{"compound": "reaction [Pt(NH3)3(H2O)]²⁺ + NH3 ⇌ [Pt(NH3)4]²⁺ + H2O in aqueous solution", "method": "DLPNO-CCSD(T)/CBS//B3LYP-D4 plus ωB97M-V/SMD solvation with no outer waters", "remark": "the same calculation in ωB97M-V/SMD missed its lab check; the method's mean absolute error on like measurements is 9.5 log units", "log10 of the stability constant at 25 °C": 12.6}
{"compound": "the aqueous equilibrium [Co(HO2)(H2O)5]⁺ + HO2⁻ ⇌ [Co(HO2)2(H2O)3] + 2 H2O", "system": "ligand, in any protonation state: peroxide", "method": "ωB97M-V/SMD//B3LYP-D4 with 12 explicit outer waters", "remark": "this method missed its lab check; the method's mean absolute error on like measurements is 1.8 log units", "log10 of the stability constant at 25 °C": -0.2, "standard reaction Gibbs energy at 25 °C [kJ/mol]": 1.3}
{"compound": "aqueous equilibrium [Ni(H2O)6]²⁺ + C2H4O7P2⁴⁻ ⇌ [Ni(C2H4O7P2)(H2O)4]²⁻ + 2 H2O", "system": "ligand, in any protonation state: 1-hydroxyethane-1,1-diphosphonate", "method": "r2SCAN-D4/SMD//B3LYP-D4 with no outer waters", "remark": "the same calculation in ωB97M-V/SMD missed its lab check; the method's mean absolute error on like measurements is 8.8 log units", "log10 of the stability constant at 25 °C": 31.6}
{"compound": "aqueous equilibrium [Ba(H2O)9]²⁺ + C2H4O7P2⁴⁻ ⇌ [Ba(C2H4O7P2)(H2O)6]²⁻ + 3 H2O", "system": "ligand, in any protonation state: 1-hydroxyethane-1,1-diphosphonate", "method": "LC-ωPBE-D3(BJ)/SMD//B3LYP-D4 with no outer waters", "remark": "the same calculation in ωB97M-V/SMD missed its lab check; the method's mean absolute error on like measurements is 8.8 log units", "log10 of the stability constant at 25 °C": 18.1}
{"compound": "the aqueous equilibrium [FeCl3(H2O)2]⁻ + Cl⁻ ⇌ [FeCl4]²⁻ + 2 H2O", "method": "ωB97M-V/C-PCM//B3LYP-D4 with no outer waters", "remark": "the same calculation in ωB97M-V/SMD missed its lab check", "log10 of the stability constant at 25 °C": 2.9}
{"compound": "the aqueous equilibrium [Zn(H2O)6]²⁺ + Cl⁻ ⇌ [ZnCl(H2O)5]⁺ + H2O", "method": "ωB97M-V/SMD//B3LYP-D4 with 12 explicit outer waters plus a DLPNO-CCSD(T) correction found without them", "remark": "the same calculation in ωB97M-V/SMD missed its lab check; the method's mean absolute error on like measurements is 2.3 log units", "log10 of the stability constant at 25 °C": 1.2}
{"compound": "formation of [Co(C2H4NO2)2(H2O)2] and 2 H2O from [Co(C2H4NO2)(H2O)4]⁺ and C2H4NO2⁻ in aqueous solution", "system": "ligand, in any protonation state: glycinate", "method": "ωB97M-V/C-PCM//B3LYP-D4 with no outer waters", "remark": "the same calculation in ωB97M-V/SMD missed its lab check", "log10 of the stability constant at 25 °C": 13.1}
{"compound": "reaction [Ni(H2O)6]²⁺ + CH5N ⇌ [Ni(CH5N)(H2O)5]²⁺ + H2O in aqueous solution", "system": "ligand, in any protonation state: methylamine", "method": "LC-ωPBE-D3(BJ)/SMD//B3LYP-D4 with no outer waters", "remark": "the same calculation in ωB97M-V/SMD missed its lab check; the method's mean absolute error on like measurements is 8.8 log units", "log10 of the stability constant at 25 °C": 6.3}